We ran r2SCAN meta-GGA on the 189Os Mössbauer effect in cadmium hexacyanoosmate(II) (P$\bar{3}$1m, No. 162) and found that its quadrupole coupling (Os) is -5.15 mm/s, its field gradient Vzz (Os) is -7.23 ×10²¹ V/m² and its field gradient's asymmetry (Os) is 0.00.